{"compound": "Al₃Ru₂", "space_group": "I4/mmm, tetragonal", "system": "Sn diffusion by exchange with a vacancy, substitutional on the Al site, paired with V_Al", "method": "optB86b-vdW on r2SCAN geometries", "remark": "not checked against measurements", "solute-vacancy binding energy (positive if they attract) [eV]": 0.45}
{"compound": "AlNi", "space_group": "Pm-3m, cubic", "system": "Ir diffusion by exchange with a vacancy, substitutional on the Ni site, paired with V_Ni", "method": "PBEsol on r2SCAN geometries", "remark": "not checked against measurements", "solute-vacancy binding energy (positive if they attract) [eV]": 0.05}
{"compound": "RuSi", "space_group": "Pm-3m, cubic", "system": "Co diffusion by exchange with a vacancy, substitutional on the Si site, paired with V_Si", "method": "PBEsol on r2SCAN geometries", "remark": "not checked against measurements; a structure wasn't relaxed in its final electronic state; may not be converged with the cell's size", "solute-vacancy binding energy (positive if they attract) [eV]": 0.04}
{"compound": "CHf", "space_group": "Fm-3m, cubic", "system": "Sn diffusion by exchange with a vacancy, substitutional on the C site, paired with V_C", "method": "RPBE on r2SCAN geometries", "remark": "not checked against measurements", "solute-vacancy binding energy (positive if they attract) [eV]": 0.17}
{"compound": "AlRh", "space_group": "Pm-3m, cubic", "system": "Zn diffusion by exchange with a vacancy, substitutional on the Al site, paired with V_Al", "method": "RPBE on r2SCAN geometries", "remark": "not checked against measurements", "solute-vacancy binding energy (positive if they attract) [eV]": -0.07}
{"compound": "AlSc", "space_group": "Pm-3m, cubic", "system": "Sn diffusion by exchange with a vacancy, substitutional on the Al site, paired with V_Al", "method": "RPBE on r2SCAN geometries", "remark": "not checked against measurements", "solute-vacancy binding energy (positive if they attract) [eV]": 0.16}
{"compound": "CW", "space_group": "P-6m2, hexagonal", "system": "Ti diffusion by exchange with a vacancy, substitutional on the W site, paired with V_W", "method": "PBEsol on r2SCAN geometries", "remark": "not checked against measurements; may not be converged with the cell's size", "solute-vacancy binding energy (positive if they attract) [eV]": 0.38}
{"compound": "Si₂Zr", "space_group": "Cmcm, orthorhombic", "system": "Cu diffusion by exchange with a vacancy, on Zr's site, paired with a Zr vacancy, axes c < a < b", "method": "optB86b-vdW on r2SCAN geometries", "remark": "not checked against measurements", "solute-vacancy binding energy (positive if they attract) [eV]": -0.08}
{"compound": "SiTi", "space_group": "Pnma, orthorhombic", "system": "Ge diffusion by exchange with a vacancy, on the Si site, paired with a V_Si, axes b < c < a", "method": "r²SCAN", "remark": "not checked against measurements", "solute-vacancy binding energy (positive if they attract) [eV]": 0.26}
{"compound": "AlOs", "space_group": "Pm-3m, cubic", "system": "Ga diffusion by exchange with a vacancy, substitutional on the Os site, paired with V_Os", "method": "PBEsol on r2SCAN geometries", "remark": "not checked against measurements", "solute-vacancy binding energy (positive if they attract) [eV]": 0.28}
{"compound": "Mo₃Si", "space_group": "Pm-3n, cubic", "system": "Ni diffusion by exchange with a vacancy, substitutional on the Mo site, paired with V_Mo", "method": "r²SCAN", "remark": "not checked against measurements", "solute-vacancy binding energy (positive if they attract) [eV]": 0.35}
{"compound": "AlIr", "space_group": "Pm-3m, cubic", "system": "Mo diffusion by exchange with a vacancy, substitutional on the Al site, paired with V_Al", "method": "optB86b-vdW on r2SCAN geometries", "remark": "not checked against measurements", "solute-vacancy binding energy (positive if they attract) [eV]": 0.08}
{"compound": "Mo3Al", "space_group": "Pm-3n", "system": "Ga migration by the vacancy mechanism, starting from Ga on Mo's site and a vacancy of Mo, whose lowest pair has Ga moved to Al's site", "method": "PBEsol on r2SCAN geometries", "remark": "not checked against measurements; the host rearranges differently round the pair and the lone vacancy", "solute-vacancy binding energy (positive if they attract) [eV]": 1.14}
{"compound": "Si₂Ti", "space_group": "Cmcm, orthorhombic", "system": "Co diffusion by exchange with a vacancy, substituting for Si, with an Si vacancy partner, cell setting a < c < b", "method": "PBEsol on r2SCAN geometries", "remark": "not checked against measurements", "solute-vacancy binding energy (positive if they attract) [eV]": -0.18}
{"compound": "NNb", "space_group": "P-6m2, hexagonal", "system": "Sn diffusion by exchange with a vacancy, substitutional on the N site, paired with V_N", "method": "r²SCAN", "remark": "not checked against measurements", "solute-vacancy binding energy (positive if they attract) [eV]": 0.57}
{"compound": "CMo", "space_group": "P-6m2, hexagonal", "system": "Pt diffusion by exchange with a vacancy, substitutional on the C site, paired with V_C", "method": "RPBE on r2SCAN geometries", "remark": "not checked against measurements; the host rearranges differently round the pair and the lone vacancy", "solute-vacancy binding energy (positive if they attract) [eV]": 0.98}